Calculated properties

| compound | case | functional | remark | result |
|---|---|---|---|---|
| initially clean monoclinic ZrO2(-111) with 6.8 O per nm² each replaced by 2 Br | reaction O(surface) + 2 HBr(g) → 2 Br(surface) + H2O(g), 1.33 nm^2 surface supercell | RPBE//r2SCAN+rVV10 | not checked against measurements; a rebuilt layer, which a real surface needn't reach | average reaction energy from zero to this coverage -0.11 eV; average reaction energy from 5.3 per nm² to this coverage 0.17 eV |
| initially bare NiAl(110), after adsorbing 17.3 Cl per nm² | reaction HCl(g) → Cl(surface) + 1/2 H2(g), 0.92 nm² cell | RPBE//r2SCAN+rVV10 | r2SCAN+rVV10 missed its lab check; a rebuilt layer, which a real surface needn't reach | average reaction energy from zero to this coverage -0.50 eV |
| S-adsorbed Ni(111) (θ = 4.8 S/nm², initially adsorbate-free surface) | reaction H2S(g) → S(surface) + H2(g), 0.62 nm^2 surface supercell | RPBE//r2SCAN+rVV10 | r2SCAN+rVV10 missed its lab check; its electronic state is in doubt | average reaction energy from zero to this coverage -1.44 eV |
| initially bare Ir(111), after adsorbing 1.3 F per nm² | reaction F(g) → F(surface), 0.76 nm² cell | rev-vdW-DF2//r2SCAN+rVV10 | r2SCAN+rVV10 missed its lab check | average reaction energy from zero to this coverage -3.63 eV |
| O-adsorbed Cu(111) (θ = 9.1 O/nm², initially adsorbate-free surface) | reaction 1/2 O2(g) → O(surface), 0.66 nm^2 surface supercell | RPBE//r2SCAN+rVV10 | r2SCAN+rVV10 missed its lab check; a rebuilt layer, which a real surface needn't reach | average reaction energy from zero to this coverage -1.13 eV; average reaction energy from 6.1 per nm² to this coverage -1.24 eV |
| initially bare Si0.5Ge0.5(100), with buckled dimers (p(2×2)), after adsorbing 6.5 Br per nm² | reaction 1/2 Br2(g) → Br(surface), 1.23 nm^2 surface supercell | r2SCAN+rVV10 | this method missed its lab check on metals; one random arrangement of the alloy | average reaction energy from zero to this coverage -2.20 eV; average reaction energy from 4.9 per nm² to this coverage -2.18 eV |
| initially bare Si(100), with buckled dimers (p(2×2)), after adsorbing 10.2 Br per nm² | reaction 1/2 Br2(g) → Br(surface), 1.18 nm² cell | r2SCAN+rVV10 | this method missed its lab check on metals; a rebuilt layer, which a real surface needn't reach | average reaction energy from zero to this coverage -1.93 eV; average reaction energy from 8.5 per nm² to this coverage -1.48 eV |
| rearranged NH2/NH-terminated amorphous Si3N4 after replacement of 2.6 NH2/nm² with Br | reaction NH2(surface) + HBr(g) → Br(surface) + NH3(g), 1.16 nm^2 surface supercell | RPBE//r2SCAN+rVV10 | not checked against measurements; its edge-sharing tetrahedra may be unusually reactive; one patch of a glass that a learned potential made | average reaction energy from zero to this coverage -0.33 eV; average reaction energy from 1.7 per nm² to this coverage -0.19 eV |